| Compound | Space group | Case | Theory | Seebeck coefficient at 900 K (doping 1e+18 per cm³) [μV/K] | Seebeck coefficient at 900 K (doping 1e+19 per cm³) [μV/K] | Seebeck coefficient at 900 K (doping 1e+20 per cm³) [μV/K] | Seebeck coefficient at 900 K (doping 1e+21 per cm³) [μV/K] |
|---|---|---|---|---|---|---|---|
| GeS2 (germanium(IV) sulfide) | P4_2/nmc, #137 | negative charge carriers (e⁻) | r2SCAN with spin–orbit coupling | -538 | -349 | -217 | -130 |
| KBe2(BO3)F2 | R32 | holes | HSE06 with spin–orbit coupling | 825 | 626 | 428 | 232 |